| Compound | Symmetry | Method | Result | measured |
|---|---|---|---|---|
| wolframite-type MnMoO4 | - | r2SCAN+U | formation energy relative to the convex hull 0.0 meV atom⁻¹; density ρ 5.20 g cm⁻³ | MnMoO4 (α, C2/m): density 4.178 g/cm³ (from lattice constants) |
| Pb2ScSbO6 | C2/c | r²SCAN | heat of formation -2.06 eV/atom | - |
| BaAg2GeAs | I4mm | r²SCAN | Ba-site Vzz 2.08 ×10²¹ V/m²; EFG asymmetry parameter η at the Ba site 0.00; magnitude of the Ba quadrupole coupling constant 11.9 MHz; Ba NQR frequency ν_NQR (highest line) 5.95 MHz; Ag-site Vzz 1.80 ×10²¹ V/m²; EFG asymmetry parameter η at the Ag site 0.10 | - |
| LaAgTiO4 | P4/nmm | r²SCAN | electron occupation of the 3d subshell per titanium atom 2.0; titanium 3d band centre (filled states only, valence band top at zero) -3.51 eV; electron occupation of the 2p subshell per oxygen atom 4.9; oxygen 2p band centre (filled states only, valence band top at zero) -2.30 eV | - |